First-principles data

Compound  Symmetry  System  experiment  Theory  Theoretical bandgap energy [eV]
rhombohedral BiAlO3  R3c  -  -  r2SCAN+rVV10  3.37
CuI$_{3}$Pb  R3m  -  -  HSE06  2.10
Li7Mg2Ga7O16  P2/m  -  -  r2SCAN  4.78
K$_{2}$NaSb  P6$_{3}$/mmc  -  -  HSE06  0.95
Ni$_{2}$RaSi$_{2}$Sr  Pmc2$_{1}$  -  -  r2SCAN  0.00
CuK$_{3}$O  Pm$\bar{3}$m  -  -  HSE06  1.49
AsLa$_{3}$S$_{3}$  C2  -  -  HSE06  1.27
BeK$_{2}$O$_{2}$  P2$_{1}$/c  -  -  HSE06  4.55
KCdP  P63/mmc  start: r²SCAN  -  GW (G₀W₀@r2SCAN)  1.11
H$_{6}$PtRb$_{2}$  P6$_{3}$mc  -  -  HSE06  5.42
BaF$_{5}$Sb  Pbcm  -  -  HSE06  6.12
Ruddlesden-Popper rubidium tetrachlorocadmate  -  -  -  r2SCAN+rVV10  3.85
Cu$_{2}$SiZr  Fm$\bar{3}$m  -  -  PBE  0.00
B$_{4}$CeEuRu$_{6}$  Pmmm  -  -  r2SCAN  0.00
GaHgInS$_{4}$  I$\bar{4}$  -  GaHgInS4 (phase not stated): band gap 2.41 eV (hexagonal)  HSE06  2.39
Fe5AlSi4  P212121  -  -  r2SCAN  0.00
Au3NbTe4  P-43m  -  -  DD-r2SCANH with spin-orbit coupling  1.52
H$_{4}$SrZn  I4$_{1}$/a  -  -  HSE06  3.60
Se$_{4}$TeZr  Cmc2$_{1}$  -  -  optB86b-vdW  0.35
KLi$_{2}$Sb  P6$_{3}$/mmc  -  -  HSE06  1.10
NaCl-type neptunium nitride  -  -  band gap 0 eV (NaCl type, metallic, no gap)  r2SCAN  0.00
Br$_{2}$Na$_{2}$OTl$_{2}$  I4/mmm  -  -  an optimally tuned hybrid with spin-orbit coupling  3.55
AlCu$_{2}$O$_{4}$Rh  R$\bar{3}$m  -  -  HSE06  2.76
MgO  Fm-3m  -  band gap 7.8 eV (rock-salt, approximate)  HSE06  6.61